First-principles data

Ti3NiSi4 [Pm]
functional: DFT (PBEsol)
average distance from the Ni site to its 7 nearest neighbors: 2.444 angstrom